Compound, Symmetry, Theory, Frequency of the highest polar LO mode [1/cm]
triclinic Ca2(Se2O5)(SeO3), P-1, DFT-r2SCAN, 928
Cu2InAlS4, I-42m, DFT-r2SCAN, 468
cubic thallium cobalt fluoride TlCoF3, Pm-3m, r²SCAN+U and HSE06, 446
monoclinic SbO(PO4), C2/c, DFT-r2SCAN, 1201
trigonal strontium manganese tantalum oxide Sr3Mn2TaO9, P-3m1, r²SCAN+U and HSE06, 788
zircon-type scandium orthophosphate, -, DFT-r2SCAN, 1203
SrZnOSe, P63mc, DFT-r2SCAN, 603
monoclinic NaYMgWO6, P2_1, DFT-r2SCAN, 893